Relaxed structures from a DFT study of W on Al's site in InAl3P4 (P-43m)

They can include metastable forms and reference structures, such as a clean host or a free molecule. Learned potentials proposed many of the starting structures, and made any amorphous part.

A periodic cell (Al17In6P24W, charge -2, net moment 1 μB), relaxed in DD-RSH-CAM:
48
Lattice="-5.5794 -5.5794 5.5794 -5.5794 5.5794 5.5794 -5.5794 0 -11.1589" pbc="T T T"
P -7.052 -1.431 -9.674
Al -8.396 0.018 -8.321
P -9.707 -1.465 -6.999
P -7.072 1.498 -7.046
Al -8.351 -2.8 -5.551
In -5.622 0.027 -5.605
Al -8.406 2.778 -5.589
In -11.133 -5.548 -5.535
In -11.19 -0.029 -5.525
P -9.685 -4.079 -4.091
P -12.636 -1.49 -4.073
P -7.028 -1.448 -4.1
P -9.713 1.458 -4.097
W -11.17 -2.802 -2.78
Al -5.586 -2.78 -2.776
Al -8.381 -0.006 -2.763
Al -2.8 0.025 -2.78
Al -11.17 2.789 -2.78
P -9.7 -1.495 -1.488
P -12.624 1.457 -1.462
P -7.048 1.493 -1.458
P -9.705 4.146 -1.466
P -7.028 -4.121 -1.441
P -4.131 -1.44 -1.442
Al -8.37 -2.765 -0.005
In -11.142 -0.031 -0.038
In -5.609 0.017 0.006
Al -8.393 2.817 0.001
P -9.704 -4.115 1.448
P -12.629 -1.463 1.438
P -7.051 -1.444 1.485
P -9.722 1.474 1.459
P -4.149 1.459 1.465
P -7.046 4.144 1.461
Al -11.165 -2.774 2.772
Al -5.596 -2.774 2.826
Al -13.938 0.017 2.764
Al -8.378 0.035 2.799
Al -5.593 2.8 2.796
P -7.057 -4.114 4.149
P -9.704 -1.449 4.11
P -7.035 1.473 4.141
P -4.151 4.13 4.12
Al -8.386 -2.766 5.607
In -11.143 0.015 5.589
Al -8.364 2.816 5.601
P -9.712 1.495 7.057
Al -8.377 -0.004 8.361

A periodic cell (Al17In6P24W, charge -3), relaxed in DD-RSH-CAM:
48
Lattice="-5.5794 -5.5794 5.5794 -5.5794 5.5794 5.5794 -5.5794 0 -11.1589" pbc="T T T"
P -7.039 -1.445 -9.668
Al -8.389 0.005 -8.314
P -7.063 1.487 -7.059
P -9.687 -1.487 -6.983
In -5.608 0.018 -5.619
Al -8.4 2.75 -5.606
In -11.113 -5.555 -5.52
Al -8.326 -2.826 -5.539
In -11.181 -0.064 -5.503
P -9.655 -4.092 -4.077
P -12.632 -1.529 -4.055
P -6.997 -1.47 -4.102
P -9.692 1.429 -4.095
W -11.148 -2.826 -2.778
Al -8.356 -0.034 -2.764
Al -2.782 0.008 -2.779
Al -11.154 2.762 -2.781
P -9.666 -1.528 -1.501
P -12.607 1.429 -1.46
P -7.031 1.478 -1.458
P -9.687 4.128 -1.469
P -7.003 -4.135 -1.445
P -4.112 -1.455 -1.437
In -11.118 -0.069 -0.054
Al -8.345 -2.786 -0.01
In -5.595 0.002 0.009
Al -8.376 2.804 -0.001
P -9.687 -4.133 1.447
P -12.621 -1.488 1.423
P -7.032 -1.46 1.493
P -4.139 1.446 1.47
P -9.709 1.454 1.451
P -7.027 4.13 1.46
Al -11.153 -2.787 2.767
Al -5.575 -2.791 2.833
Al -13.913 -0.001 2.763
Al -8.361 0.028 2.798
Al -11.138 2.782 2.803
Al -5.583 2.78 2.801
P -9.689 -1.464 4.104
P -7.011 1.449 4.148
P -4.147 4.112 4.121
P -7.041 -4.131 4.155
Al -8.375 -2.785 5.614
In -11.123 0 5.586
Al -8.341 2.798 5.604
P -9.694 1.479 7.057
Al -8.363 -0.029 8.363

A periodic cell (Al17In6P24W, charge -1, net moment 2 μB), relaxed in DD-RSH-CAM:
48
Lattice="-5.5794 -5.5794 5.5794 -5.5794 5.5794 5.5794 -5.5794 0 -11.1589" pbc="T T T"
P -7.047 -1.443 -9.683
P -7.088 1.48 -7.051
P -9.714 -1.477 -7.008
Al -8.341 -2.8 -5.574
In -5.603 0.019 -5.618
Al -8.4 2.779 -5.584
In -11.137 -5.56 -5.542
In -11.186 -0.036 -5.54
P -9.653 -4.1 -4.104
P -7.015 -1.46 -4.123
P -9.708 1.446 -4.112
W -11.162 -2.8 -2.791
Al -8.347 -0.001 -2.789
Al -2.791 0.01 -2.79
Al -11.161 2.783 -2.79
P -7.018 -4.128 -1.458
P -9.653 -1.491 -1.491
P -4.119 -1.452 -1.454
P -12.612 1.447 -1.467
P -7.031 1.482 -1.468
P -9.695 4.134 -1.473
Al -8.352 -2.793 -0.005
In -11.131 -0.037 -0.045
In -5.595 0.004 -0.008
Al -8.38 2.801 -0.009
P -9.698 -4.13 1.437
P -12.605 -1.474 1.428
P -9.707 1.456 1.445
P -7.04 -1.451 1.468
P -4.144 1.453 1.46
P -7.041 4.13 1.454
Al -11.15 -2.787 2.766
Al -5.594 -2.786 2.812
Al -13.914 -0.003 2.766
Al -8.371 0.015 2.79
Al -2.827 -0.002 2.817
Al -11.149 2.789 2.787
Al -5.593 2.789 2.793
P -7.044 -4.129 4.142
P -9.701 -1.455 4.11
P -7.036 1.456 4.135
P -4.147 4.119 4.122
Al -8.389 -2.792 5.586
In -11.143 0.004 5.584
Al -8.362 2.802 5.592
P -9.712 1.483 7.049
P -7.087 -1.486 7.067
Al -8.394 0 8.369

A periodic cell (Al17In6P24W, charge -1, net moment 4 μB), relaxed in DD-RSH-CAM:
48
Lattice="-5.5794 -5.5794 5.5794 -5.5794 5.5794 5.5794 -5.5794 0 -11.1589" pbc="T T T"
P -7.035 -1.424 -9.684
P -9.683 -1.466 -7.031
P -7.12 1.498 -6.987
In -11.14 -5.535 -5.552
Al -8.313 -2.805 -5.615
In -11.178 -0.059 -5.555
In -5.598 0.042 -5.608
Al -8.428 2.774 -5.542
P -9.625 -4.074 -4.165
P -7.01 -1.466 -4.135
P -9.733 1.419 -4.092
W -11.164 -2.785 -2.786
Al -8.363 -0.036 -2.784
Al -2.791 -0.008 -2.789
Al -11.161 2.783 -2.79
P -12.588 1.421 -1.487
P -7.044 1.463 -1.473
P -9.706 4.153 -1.475
P -7.02 -4.116 -1.44
P -9.611 -1.507 -1.407
P -4.12 -1.457 -1.442
In -11.139 -0.058 -0.03
In -5.599 0.002 -0.001
Al -8.385 2.802 -0.022
Al -8.326 -2.791 0.051
P -12.637 -1.46 1.45
P -9.709 1.458 1.437
P -4.141 1.466 1.443
P -7.041 4.126 1.441
P -9.698 -4.133 1.461
P -7.012 -1.447 1.504
Al -11.175 -2.788 2.759
Al -5.57 -2.788 2.819
Al -13.937 0.037 2.773
Al -8.371 0.023 2.79
Al -2.807 0.035 2.808
Al -11.15 2.788 2.791
Al -5.594 2.791 2.79
P -7.044 -4.132 4.121
P -9.729 -1.451 4.074
P -7.032 1.458 4.143
P -4.149 4.115 4.134
Al -8.415 -2.791 5.531
In -11.139 0.001 5.577
Al -8.356 2.802 5.602
P -7.127 -1.502 6.982
P -9.699 1.464 7.053
Al -8.377 -0.034 8.361

A periodic cell (Al17In6P24W, charge -2, net moment 3 μB), relaxed in DD-RSH-CAM:
48
Lattice="-5.5794 -5.5794 5.5794 -5.5794 5.5794 5.5794 -5.5794 0 -11.1589" pbc="T T T"
P -7.037 -1.423 -9.677
Al -8.377 0.045 -8.337
P -9.685 -1.458 -7.021
P -7.089 1.516 -7.006
Al -8.345 -2.812 -5.582
In -5.638 0.036 -5.591
Al -8.41 2.772 -5.555
In -11.112 -5.541 -5.545
P -9.674 -4.052 -4.122
P -7.045 -1.467 -4.103
P -9.731 1.432 -4.097
W -11.177 -2.776 -2.778
Al -5.593 -2.778 -2.772
Al -8.394 -0.03 -2.76
Al -2.799 0.017 -2.779
Al -11.168 2.778 -2.779
P -12.605 1.431 -1.464
P -7.062 1.487 -1.459
P -9.719 4.156 -1.462
P -7.04 -4.108 -1.426
P -9.661 -1.519 -1.426
P -4.134 -1.438 -1.439
Al -8.365 -2.776 0.046
In -11.128 -0.049 -0.015
In -5.61 0.024 0.005
Al -8.401 2.822 -0.003
P -9.72 -4.124 1.469
P -12.647 -1.45 1.457
P -7.029 -1.433 1.504
P -9.72 1.484 1.467
P -4.139 1.474 1.45
P -7.046 4.144 1.457
Al -11.186 -2.769 2.772
Al -5.575 -2.769 2.826
Al -13.961 0.048 2.775
Al -8.377 0.04 2.801
Al -5.589 2.805 2.792
P -7.036 -4.125 4.133
P -9.729 -1.436 4.093
P -7.037 1.484 4.136
P -4.133 4.113 4.121
Al -8.393 -2.779 5.552
In -5.615 -0.05 5.606
In -11.145 0.023 5.591
Al -8.357 2.824 5.603
P -7.095 -1.511 7.013
P -9.697 1.488 7.059
Al -8.363 -0.028 8.357

A periodic cell (Al17In6P24W, charge -2, net moment 5 μB), relaxed in DD-RSH-CAM:
48
Lattice="-5.5794 -5.5794 5.5794 -5.5794 5.5794 5.5794 -5.5794 0 -11.1589" pbc="T T T"
P -7.049 -1.441 -9.681
Al -8.391 0.004 -8.328
P -9.721 -1.478 -7.01
P -7.124 1.442 -7.003
Al -8.362 -2.804 -5.556
In -5.62 0.029 -5.607
Al -8.394 2.776 -5.581
In -11.135 -5.551 -5.535
In -11.181 -0.03 -5.534
P -9.638 -4.134 -4.134
P -7.041 -1.446 -4.097
P -9.721 1.462 -4.103
W -11.173 -2.791 -2.776
Al -5.6 -2.78 -2.772
Al -8.383 0.012 -2.761
Al -2.799 0.013 -2.779
Al -11.167 2.786 -2.78
P -12.616 1.465 -1.459
P -7.031 1.5 -1.457
P -9.707 4.138 -1.456
P -7.049 -4.12 -1.442
P -9.635 -1.432 -1.424
P -4.136 -1.442 -1.442
Al -8.375 -2.763 0.014
In -11.153 -0.029 -0.033
In -5.602 0.022 0.01
Al -8.392 2.806 0.006
P -12.612 -1.475 1.45
P -9.707 -4.129 1.452
P -7.04 -1.435 1.493
P -9.729 1.476 1.47
P -4.132 1.462 1.463
P -7.043 4.141 1.458
Al -11.153 -2.774 2.773
Al -5.604 -2.775 2.825
Al -13.947 0.005 2.766
Al -8.378 0.041 2.8
Al -5.582 2.802 2.792
P -7.049 -4.127 4.147
P -9.715 -1.436 4.107
P -7.03 1.478 4.132
P -4.138 4.13 4.117
Al -8.38 -2.764 5.586
In -11.153 0.023 5.585
Al -8.366 2.809 5.595
P -7.117 -1.431 7.02
P -9.724 1.498 7.057
Al -8.372 0.009 8.36

A periodic cell (Al17In6P24W, net moment 1 μB), relaxed in DD-RSH-CAM:
48
Lattice="-5.5794 -5.5794 5.5794 -5.5794 5.5794 5.5794 -5.5794 0 -11.1589" pbc="T T T"
P -7.049 1.464 -7.048
Al -8.356 -2.786 -5.594
In -11.154 -0.015 -5.572
In -5.563 0.001 -5.596
Al -8.379 2.793 -5.57
P -9.691 -4.113 -4.115
P -12.63 -1.474 -4.106
P -7.029 -1.451 -4.135
P -9.702 1.454 -4.123
W -11.16 -2.795 -2.791
Al -8.351 0.014 -2.799
Al -2.787 -0.009 -2.793
Al -11.157 2.786 -2.795
P -7.026 -4.133 -1.46
P -9.685 -1.477 -1.483
P -4.12 -1.469 -1.463
P -12.612 1.458 -1.465
P -7.024 1.464 -1.467
P -9.693 4.113 -1.466
Al -8.354 -2.802 0.001
In -11.161 -0.015 -0.02
In -5.583 -0.011 -0.009
In -0.01 -0.001 0.005
Al -8.367 2.781 -0.007
P -9.704 1.445 1.445
P -9.688 -4.13 1.45
P -12.605 -1.466 1.452
P -7.039 -1.462 1.458
P -4.13 1.446 1.454
P -7.034 4.112 1.454
Al -11.145 -2.796 2.778
Al -5.591 -2.796 2.793
Al -13.934 -0.013 2.784
Al -8.368 -0.004 2.784
Al -2.803 -0.014 2.789
Al -11.158 2.784 2.779
Al -5.58 2.783 2.794
P -7.046 -4.129 4.123
P -9.695 -1.464 4.112
P -4.13 -1.47 4.122
P -7.036 1.444 4.127
P -4.125 4.125 4.125
Al -8.381 -2.802 5.572
In -11.15 -0.011 5.578
Al -8.368 2.783 5.58
P -9.71 1.464 7.039
P -7.042 4.116 7.038
Al -8.383 0.013 8.371

A periodic cell (Al17In6P24W, net moment 3 μB), relaxed in DD-RSH-CAM:
48
Lattice="-5.5794 -5.5794 5.5794 -5.5794 5.5794 5.5794 -5.5794 0 -11.1589" pbc="T T T"
P -7.045 -1.447 -9.686
P -9.707 -1.484 -7.013
P -7.124 1.464 -7.043
Al -8.314 -2.787 -5.59
In -5.564 0.032 -5.627
Al -8.421 2.793 -5.573
In -11.168 -5.548 -5.544
In -11.169 -0.041 -5.548
P -9.617 -4.112 -4.119
P -6.993 -1.44 -4.147
P -9.712 1.438 -4.112
W -11.162 -2.808 -2.791
Al -8.325 0.008 -2.813
Al -2.787 -0.006 -2.793
Al -11.158 2.784 -2.794
P -6.997 -4.136 -1.461
P -9.619 -1.481 -1.486
P -4.115 -1.465 -1.459
P -12.603 1.442 -1.473
P -7.028 1.472 -1.471
P -9.689 4.128 -1.481
Al -8.321 -2.809 -0.001
In -11.143 -0.041 -0.045
In -5.595 -0.014 -0.017
Al -8.374 2.789 -0.011
P -9.681 -4.125 1.439
P -12.607 -1.479 1.427
P -9.703 1.437 1.433
P -7.04 4.117 1.45
P -7.032 -1.46 1.468
P -4.16 1.444 1.455
Al -11.147 -2.796 2.765
Al -5.59 -2.796 2.805
Al -13.896 -0.014 2.784
Al -8.368 0.001 2.785
Al -2.841 -0.015 2.789
Al -11.14 2.785 2.773
Al -5.598 2.786 2.799
P -7.054 -4.123 4.134
P -9.703 -1.463 4.101
P -7.035 1.436 4.14
P -4.161 4.136 4.138
Al -8.415 -2.807 5.575
In -11.136 -0.014 5.585
Al -8.36 2.791 5.584
P -9.707 1.473 7.043
P -7.116 -1.476 7.055
Al -8.409 0.009 8.385

A periodic cell (Al17In6P24W, charge -1, net moment 4 μB), relaxed in HSE06:
48
Lattice="-5.5794 -5.5794 5.5794 -5.5794 5.5794 5.5794 -5.5794 0 -11.1589" pbc="T T T"
P -7.029 -1.425 -9.686
P -9.683 -1.458 -7.025
P -7.106 1.493 -6.991
In -11.144 -5.535 -5.555
Al -8.318 -2.809 -5.612
In -5.595 0.041 -5.604
Al -8.423 2.771 -5.546
P -9.637 -4.078 -4.161
P -7.016 -1.457 -4.14
P -9.735 1.413 -4.099
W -11.165 -2.783 -2.787
Al -8.367 -0.035 -2.78
Al -2.792 -0.003 -2.79
Al -11.161 2.779 -2.789
Al -5.603 2.794 -2.814
P -4.123 -1.459 -1.452
P -12.587 1.414 -1.482
P -7.042 1.457 -1.463
P -9.71 4.153 -1.473
P -7.013 -4.118 -1.441
P -9.622 -1.507 -1.407
Al -8.326 -2.794 0.048
In -11.136 -0.053 -0.024
In -5.593 -0.004 -0.005
Al -8.383 2.806 -0.019
P -12.635 -1.455 1.444
P -9.703 1.459 1.441
P -4.149 1.461 1.442
P -9.703 -4.125 1.464
P -7.007 -1.448 1.498
P -7.039 4.122 1.452
Al -5.56 -2.787 2.814
Al -13.938 0.037 2.776
Al -8.369 0.018 2.79
Al -2.803 0.036 2.803
Al -11.155 2.791 2.78
Al -5.588 2.791 2.799
P -7.04 -4.125 4.117
P -9.732 -1.449 4.082
P -7.038 1.46 4.14
P -4.147 4.123 4.141
Al -8.414 -2.794 5.534
In -5.601 -0.053 5.598
In -11.147 -0.005 5.581
Al -8.359 2.807 5.6
P -7.117 -1.502 6.983
P -9.701 1.457 7.041
Al -8.376 -0.035 8.358
